Simulation summary

We ran LDA on the (11-20) facet of CdZn4Se5 in R3m, rhombohedral (4.0 Å thick film) (remark: doubtful: it includes the strain energy of another functional's geometry) and found that its surface energy σ is 0.4 J m-2. We ran PBEsol+D3 on the (010) facet of Cd2SiO4 in Pbam, orthorhombic (9.7 Å thick film) (remark: doubtful: it includes the strain energy of another functional's geometry) and found that its surface energy σ is 1.7 J m-2. When the (110) facet of Fe3MnPtNi in P4mm, tetragonal (3.6 Å thick film) is calculated with LDA (remark: doubtful: it includes the strain energy of another functional's geometry), the surface energy σ is 3.3 J m-2. When the (11-20) facet of Al5P3As2 in R3m, rhombohedral (7.9 Å thick film) is calculated with GGA-PBE (remark: doubtful: it includes the strain energy of another functional's geometry), the surface energy σ is 0.8 J m-2. We ran GGA-PBEsol on the (010) surface of Al5InP6 in Cm (17.6 Å film) and found that its surface energy σ is 1.0 J m-2. When the (11-20) facet of InGaAsSb in P3m1, trigonal (8.7 Å thick film) is calculated with PW91 (remark: doubtful: it includes the strain energy of another functional's geometry), the surface energy σ is 0.3 J m-2. We ran PET-OMat-S (machine-learned potential) on the (10-10) facet of wurtzite AlN in P6_3mc, hexagonal (16.2 Å thick film) and found that its surface energy σ is 2.2 J m-2. When the (11-20) facet of InGaNAs in P3m1, trigonal (3.7 Å thick film) is calculated with PET-MAD-S 1.6 (machine-learned potential), the surface energy σ is -0.1 J m-2. We ran GGA-PBE on the (10-10) facet of TiCoSi in P-62m, hexagonal (10.4 Å thick film) and found that its surface energy σ is 2.8 J m-2. We ran WC on the (110) facet of Ti2PtAu in P4/mmm, tetragonal (6.0 Å thick film) (remark: doubtful: it includes the strain energy of another functional's geometry) and found that its surface energy σ is 2.1 J m-2. We ran GGA-PBE on the (010) facet of orthorhombic Mo2NiB2 (4.5 Å thick film) (remark: doubtful: it includes the strain energy of another functional's geometry) and found that its surface energy σ is 2.9 J m-2. When the (100) facet of In5P2As2Sb in Imm2, orthorhombic (6.6 Å thick film) is calculated with MACE-MPA-0+D3(BJ) (machine-learned potential), the surface energy σ is 0.7 J m-2. We ran r²SCAN on the (001) surface of NaSbO2 in C2/c (8.7 Å film) and found that its surface energy σ is 0.5 J m-2. When the (0001) facet of Cu3Sn in P6_3/mmc, hexagonal (6.5 Å thick film) is calculated with GGA-PBE, the surface energy σ is 0.9 J m-2. We ran r²SCAN on the (110) facet of Ni2GeSi in Pmm2, orthorhombic (4.6 Å thick film) (remark: doubtful: it includes the strain energy of another functional's geometry) and found that its surface energy σ is 0.9 J m-2. We ran GGA-PBEsol on the (10-10) facet of LiTlGe in P6_3mc, hexagonal (11.7 Å thick film) and found that its surface energy σ is 0.5 J m-2. When the (100) surface of Y2AlSi2 in Immm (6.1 Å film) is calculated with GGA-PBEsol (remark: doubtful: it includes the strain energy of another functional's geometry), the surface energy σ is 1.6 J m-2. We ran SevenNet-0+D3(BJ) (machine-learned potential) on the (010) surface of monoclinic HfO2 in P21/c (5.2 Å film) and found that its surface energy σ is 2.7 J m-2. When the (100) facet of Ni2GaAs in Pmn2_1, orthorhombic (10.4 Å thick film) is calculated with r²SCAN, the surface energy σ is 1.4 J m-2. We ran PW91 on the (100) facet of Au3CuSn4 in C2/m, monoclinic (16.2 Å thick film) (remark: doubtful: it includes the strain energy of another functional's geometry) and found that its surface energy σ is 0.9 J m-2. We ran PET-OMat-S (machine-learned potential) on the (100) surface of ZrOSe in P4/nmm (9.1 Å film) and found that its surface energy σ is 0.8 J m-2. We ran PW91 on the (100) surface of Ni3Fe in Pmmn (4.0 Å film) (remark: doubtful: it includes the strain energy of another functional's geometry) and found that its surface energy σ is 2.2 J m-2. When the (11-20) facet of Hg2Zn3S4Se in R3m, rhombohedral (7.9 Å thick film) is calculated with PET-MAD-S 1.6 (machine-learned potential), the surface energy σ is 0.3 J m-2. When the (111) facet of L12 HfAl3 in Pm-3m, cubic (11.7 Å thick film) is calculated with PET-OMAD-S (machine-learned potential), the surface energy σ is 1.2 J m-2. When the (100) facet of Cd5Se2Te3 in I-4m2, tetragonal (4.5 Å thick film) is calculated with PBEsol+D3 (remark: doubtful: it includes the strain energy of another functional's geometry), the surface energy σ is 0.4 J m-2. We ran MACE-MPA-0 (machine-learned potential) on the (010) surface of MoPAs in Cmc21 (17.3 Å film) and found that its surface energy σ is 0.8 J m-2. We ran PET-MAD-S 1.6 (machine-learned potential) on the (11-20) surface of PdCoOSe in R3m (9.5 Å film) and found that its surface energy σ is 0.8 J m-2. When the (001) facet of CoWP in Pnma, orthorhombic (6.7 Å thick film) is calculated with GGA-PBE (remark: doubtful: it includes the strain energy of another functional's geometry), the surface energy σ is 2.5 J m-2. When the (10-10) facet of delafossite CuInO2 (5.7 Å thick film) is calculated with PET-OMAD-S+D3(BJ) (machine-learned potential), the surface energy σ is 1.6 J m-2. We ran GGA-PBEsol on the (100) facet of Ti2Mo2CN in Imm2, orthorhombic (8.4 Å thick film) and found that its surface energy σ is 2.2 J m-2. When the (010) facet of InGaAs2 in Cm, monoclinic (10.5 Å thick film) is calculated with PET-OMat-S (machine-learned potential), the surface energy σ is 0.5 J m-2. When the (11-20) facet of wurtzite HgS in P6_3mc, hexagonal (10.4 Å thick film) is calculated with rSCAN (remark: doubtful: it includes the strain energy of another functional's geometry), the surface energy σ is 0.2 J m-2.